Crystal; Symmetry; Method; Electrons per atom (filled shells, Y 4d); Band centre from the Fermi level (filled shells, Y 4d) [eV]; Electrons per atom (filled shells, Ni 3d); Band centre from the Fermi level (filled shells, Ni 3d) [eV]; Electrons per atom (filled shells, Rh 4d); Band centre from the Fermi level (filled shells, Rh 4d) [eV]
Y2NiRh4P3; P-4m2; DFT-r2SCAN; 2.1; -3.04; 8.8; -1.97; 8.2; -3.50